DFT results

| Compound | Method | Mass density [g/cm³] | Energy above the convex hull of competing phases [meV/atom] | Cohesive energy (E_coh) [eV per atom] | N(EF) [per eV per atom] |
|---|---|---|---|---|---|
| orthorhombic BaNi2P4 | r2SCAN | 5.12 | -15 | 4.32 | 0.27 |